Calculated properties

| Crystal | Case | Method | Remark | ¹⁷O C_Q [MHz] |
|---|---|---|---|---|
| a-GaZnO (Ga:Zn = 1:1) | O atom (bonded to 2 Ga and 2 Zn; 3.07 Å from the defect) at an O vacancy (charge 0; the missing O was bonded to 1 Ga and 3 Zn; nearest metals Ga at 1.6 Å, Zn at 1.8 Å, Zn at 2.5 Å, Zn at 2.7 Å and Ga at 3.6 Å) | HSE06 on r2SCAN geometries | such values missed their lab check; a learned potential made the glass | 3.49 |